Compound & Symmetry & Case & Method & Remark & Result \\
\hline
ordered Ag$_2$Te$_{0.5}$S$_{2.5}$ & I4/m & - & BEEF-vdW & - & reflectance at 589 nm 36.33 %; refractive index at 589 nm 3.118; extinction coefficient at 589 nm 1.622; refractive index at 193 nm 1.247; extinction coefficient at 193 nm 1.600 \\
CaY$_3$Zr$_2$N$_6$(100) & C2/m & 7.1 Å film & HSE12s & - & work function 2.00 eV \\
Ba$_2$AuO$_2$Cl & R$\bar{3}$m & - & DFT-r2SCAN & - & shear modulus (Hill average) 14.37 GPa; Young's modulus (Hill average) 39.08 GPa; elastic constant C11 72.95 GPa; elastic constant C12 41.92 GPa; elastic constant C13 31.68 GPa; elastic constant C33 64.03 GPa \\
TiNbV$_4$ & F$\bar{4}$3m & neutral vanadium-on-niobium antisite, 24-atom cell, from the pure elements & vdW-DF3-opt1 & doubtful: it includes the strain energy of another functional's geometry & formation energy 0.63 eV \\
SrZn$_2$InGa(100) & I4mm & 6.6 Å film & DFT-HSE06 & - & calculated band gap 0.00 eV \\
Ti2CoNi2Si4 & P3m1 & (11-20) surface, 5.8 Å film & DFT-PBEsol & - & surface energy 2.22 J/m2 \\
Mg$_4$CuIn(001) & C2/c & 9.9 Å film & DFT-r2SCAN & - & calculated band gap 0.00 eV \\
BaCaSb & P4/nmm & neutral antimony vacancy, 24-atom cell, from the pure elements & DFT-HSE06 & doubtful: it includes the strain energy of another functional's geometry & formation energy 3.61 eV \\
MgSO$_4$ & I4$_1$/amd & - & TASK & - & calculated smallest direct gap 8.603 eV \\
GaAl3As2Sb2 & P3m1 & (11-20) surface, 8.3 Å film & DFT-HSE06 & - & electron affinity 3.60 eV \\
TiW2NbO8 & Cmm2 & (100) surface, 10.1 Å film & DFT-PBEsol & - & surface energy 1.18 J/m2 \\
Ti$_6$VRh$_5$ & C2/m & rhodium-site copper (next to 4 Rh, 8 Ti and 2 V), 1 in 15 & DFT-PBEsol & - & substitution energy 1.43 eV \\
Ba$_3$SrNb$_2$O$_9$ & P$\bar{3}$m1 & - & DFT (LDA) & - & calculated band gap 2.94 eV \\
NaBTiO$_4$ & I$\bar{4}$ & boron-site zinc, 1 in 5 & DFT-PBEsol & - & substitution energy 5.14 eV \\
Nb$_2$RhCo$_2$(100) & P4/mbm & 13.5 Å film & DFT-HSE06 & - & work function 4.00 eV \\
Cs$_2$Sr$_2$AsSb & P4mm & neutral strontium-on-cesium antisite (14-fold site), 24-atom cell & DD-RSH-CAM & - & largest spin moment on one atom 0.043 μB \\